1. BaAuInGa2 in Imm2: r²SCAN formation energy -0.58 eV/atom
2. BaSrZn2In2 in P-3m1: r²SCAN formation energy -0.43 eV/atom
3. Tl2Tm2PaS6 in C2/m: r²SCAN+rVV10 formation energy -1.75 eV/atom
4. NiIrSn2 in Pnnm: r²SCAN formation energy -0.26 eV/atom
5. CaMg7Al5 in Imm2: r²SCAN formation energy -0.07 eV/atom
6. Dy2AuAl6Si4 in R-3m: r²SCAN formation energy -0.44 eV/atom
7. tetragonal TiIr: r²SCAN formation energy -0.93 eV/atom
8. Mn2FeZn in P4mm: r²SCAN formation energy 0.01 eV/atom
9. CsLiNp2Te4 in Cmcm: r²SCAN+rVV10 formation energy -1.37 eV/atom
10. Ca2MgAu4Sn3 in P-4m2: r²SCAN formation energy -0.57 eV/atom
11. Rh3PtGa2 in Pmc21: r²SCAN formation energy -0.52 eV/atom
12. V2Rh5Ge in Pbam: r²SCAN formation energy -0.49 eV/atom
13. TlAuZrSe3 in P21/m: r²SCAN+rVV10 formation energy -0.91 eV/atom
14. Sc4IrZn in F-43m: r²SCAN formation energy -0.55 eV/atom
15. Ag7Ge in Fm-3m: r²SCAN formation energy 0.07 eV/atom
16. SrLa2Ir in R-3m: r²SCAN formation energy -0.49 eV/atom